First-principles data

With PBE, we obtain for PdSi (P2₁3, #198) (in the unit cell of NiSi) a calculated band gap of 0.00 eV. Experiment gives unstrained PdSi (B31, Pnma) a band gap of 0 eV (a metal, no gap).